HSE predicts that BaPdBi2 [Cmcm] has a bulk modulus B0 of 52 GPa.